Calculated properties

Within harmonic transition-state theory on r2SCAN+rVV10//rev-vdW-DF2, N2O(ads) → N2(ads) + O(ads) on Me-amd-precovered (3.1 nm⁻²) Ru(0001) (1.59 nm² cell, Me-amd: N,N'-dimethylacetamidinate) (remark: the same calculation in rev-vdW-DF2 missed its lab check on clean surfaces' barriers; the saddle has no imaginary mode on a rigid slab; the saddle is mainly another motion than the bond's breaking) is found to have a log10 of the forward rate constant in s⁻¹ (200 °C) of 10.2, a log10 of the forward rate constant in s⁻¹ (300 °C) of 10.7, a log10 of the forward rate constant in s⁻¹ (400 °C) of 11.0, a log10 of the backward rate constant in s⁻¹ (300 °C, per site at unit coverages) of -15.4 and a log10 of the reaction probability per collision from the gas (300 °C, if the layer doesn't block it) of 0.0.